Computed values

1. Pb4Sn3S5Se2 (Cm), neutral Li at an interstitial site, 42-atom supercell, referenced to the pure elements: HSE06 hybrid DFT (remark: doubtful: it includes the strain energy of another functional's geometry) formation enthalpy -0.52 eV
2. Ra2IrNiO6 (Fm-3m), substitutional Au impurity at the Ni site, 1-in-4 replacement: r2SCAN meta-GGA (remark: doubtful: the moment doesn't fit the electron count, so bands are partly filled on this k-mesh) total spin moment ms of the cell 18.37 μB, maximum spin magnetic moment on a single atom 1.747 μB